Calculated properties

Crystal; Space group; System; Method; Remark; Result
fergusonite LuNbO₄; C2/c; Lu-on-Nb antisite; r2SCAN with HSE06 band edges; further charges may be stable; "E_ZPL (electron capture, initial charge -1) 3.82 eV; lattice relaxation energy for electron capture by the -1 charge state 1.10 eV; average phonon energy ⟨ħω⟩ for electron trapping at a defect of charge -1 46 meV; lower bound on the HR factor for electron capture at charge -1 24.0; classical NMP barrier (e⁻ capture, initial charge state -1) 1.68 eV; peak emission energy E_em for electron capture at charge -1 (if radiative) 2.72 eV"
HfZrO4; Cmmm; C on Zr's site; DD-RSH-CAM; -; "E_ZPL (electron capture, initial charge +1) 4.65 eV; lattice relaxation energy for electron capture by the +1 charge state 1.85 eV; peak emission energy E_em for electron capture at charge +1 (if radiative) 2.80 eV; 300 K emission peak width (FWHM) for capture of a CBM electron by the +1 charge state 0.85 eV"
Zn2GeSiN4; P21; Ge vacancy; r2SCAN with HSE06 band edges; -; "E_ZPL (electron capture, initial charge +1) 2.24 eV; lattice relaxation energy for electron capture by the +1 charge state 0.89 eV; average phonon energy ⟨ħω⟩ for electron trapping at a defect of charge +1 65 meV; lower bound on the HR factor for electron capture at charge +1 13.8; classical NMP barrier (e⁻ capture, initial charge state +1) 0.51 eV; peak emission energy E_em for electron capture at charge +1 (if radiative) 1.35 eV"
ScAl3N4; Cm; Al vacancy, site 2a at 0.24 0 0.9; r2SCAN with HSE06 band edges; -; "E_ZPL (electron capture, initial charge -1) 2.75 eV; lattice relaxation energy for electron capture by the -1 charge state 0.50 eV; average phonon energy ⟨ħω⟩ for electron trapping at a defect of charge -1 65 meV; lower bound on the HR factor for electron capture at charge -1 7.7; classical NMP barrier (e⁻ capture, initial charge state -1) 2.54 eV; peak emission energy E_em for electron capture at charge -1 (if radiative) 2.25 eV"